DFT results

Crystal  Symmetry  System  Functional  Remark  Result
monoclinic ZnMgSi$_2$N$_4$  Pc, #7  +2.4% uniaxial strain along [010], other dimensions held  PBEsol  -  harmonic average of the effective mass of holes over crystal directions 1.121 mₑ; E$_{strain}$ 5.767 meV per atom; uniaxial stress (tension positive) 7.907 GPa
orthorhombic ordered Hf$_{0.25}$Ti$_{0.75}$O$_2$  Cmmm, #65  +1.5% biaxial strain in the (010) plane  PBEsol  -  harmonic average of the effective mass of holes over crystal directions 2.377 mₑ; E$_{strain}$ 8.691 meV per atom; half-trace of the in-plane stress tensor (compression negative) 8.681 GPa
triclinic V$_4$BiLiO$_{12}$  P$\bar{1}$, #2  at 5 GPa  PBEsol  -  harmonic average of the effective mass of holes over crystal directions 0.852 mₑ
InB2P3  R3  +1% biaxial strain in the (11-20) plane  PBE  -  harmonic average of the effective mass of holes over crystal directions 0.350 mₑ; E$_{strain}$ 1.748 meV per atom; half-trace of the in-plane stress tensor (compression negative) 1.835 GPa
monoclinic MoW$_2$S$_5$Se  Cm, #8  -1% uniaxial strain along [010]  GFN1-xTB (tight binding)  -  harmonic average of the effective mass of holes over crystal directions 1.121 mₑ
orthorhombic TiZr$_2$SiO$_8$  Cmmm, #65  -1% uniaxial strain along [100]  PBEsol  -  harmonic average of the effective mass of holes over crystal directions 1.912 mₑ
trigonal InGa$_5$N$_6$  P3m1, #156  +1% biaxial strain in the (0001) plane  PBE+D3  -  harmonic average of the effective mass of holes over crystal directions 0.533 mₑ
rhombohedral Al$_4$InSc$_3$N$_8$  R$\bar{3}$m, #166  -  PBE  -  harmonic average of the effective mass of holes over crystal directions 0.496 mₑ
hexagonal ZrSiC$_2$  P6$_3$mc, #186  -3% biaxial strain in the (0001) plane  PBEsol  -  harmonic average of the effective mass of holes over crystal directions 0.571 mₑ; E$_{strain}$ 26.50 meV per atom; half-trace of the in-plane stress tensor (compression negative) -11.25 GPa
trigonal PtZrRb$_4$Br$_{12}$  P$\bar{3}$m1, #164  -  PBEsol  doubtful  harmonic average of the effective mass of holes over crystal directions 1.442 mₑ
Mo$_3$S$_4$Se$_2$  -  atomically thin sheet  PBEsol  -  harmonic average of the effective mass of holes over crystal directions 0.622 mₑ
triclinic Li$_3$Te$_4$VO$_{12}$  P1, #1  -  PBE  -  harmonic average of the effective mass of holes over crystal directions 2.181 mₑ
rhombohedral ZnCdGe$_2$O$_6$  R3, #146  -  PBE  doubtful  harmonic average of the effective mass of holes over crystal directions 2.872 mₑ
monoclinic ZnCd$_2$Cl$_6$  C2/m, #12  -  PBE+D3(BJ)  doubtful  harmonic average of the effective mass of holes over crystal directions 2.193 mₑ
inverse spinel Ga$_2$MgO$_4$  Imma, #74  +2.25% uniaxial strain along [001], other dimensions held  PBE  doubtful: the differences between the cells may be largely numerical noise or rounding  harmonic average of the effective mass of holes over crystal directions 1.524 mₑ
tetragonal NbScBa$_2$O$_6$  P4/mmm, #123  -  PBE  doubtful  harmonic average of the effective mass of holes over crystal directions 1.657 mₑ
Sc$_2$Te$_3$  -  atomically thin sheet, +2% uniaxial strain along a shortest lattice vector, other dimensions held  PBE  -  harmonic average of the effective mass of holes over crystal directions 0.178 mₑ; E$_{strain}$ 2.240 meV per atom; σ$_{2D}$ (uniaxial, tensile positive) 1.235 N/m
rhombohedral TiMg$_2$GeO$_6$  R3, #146  -  PBE  doubtful  harmonic average of the effective mass of holes over crystal directions 4.294 mₑ
monoclinic Ti$_2$SrBaO$_6$  Pm, #6  +0.8% biaxial strain in the (100) plane  PBEsol  doubtful  harmonic average of the effective mass of holes over crystal directions 1.178 mₑ
tetragonal HfAl$_2$BaO$_6$  I$\bar{4}$2m, #121  -  optB86b-vdW  -  harmonic average of the effective mass of holes over crystal directions 0.992 mₑ
tetragonal HfBaO$_2$Cl$_2$  P4mm, #99  -  PBEsol  doubtful  harmonic average of the effective mass of holes over crystal directions 1.457 mₑ
InGa4AlP6  P3m1  -  PBE  -  harmonic average of the effective mass of holes over crystal directions 0.319 mₑ
La3Al3N2O6  Cm  -2.4% uniaxial strain along [001]  PBEsol  -  harmonic average of the effective mass of holes over crystal directions 3.226 mₑ; E$_{strain}$ 4.503 meV per atom; uniaxial stress (tension positive) -3.876 GPa
Al4TeSeS2  P3m1  -  LAK  -  harmonic average of the effective mass of holes over crystal directions 0.306 mₑ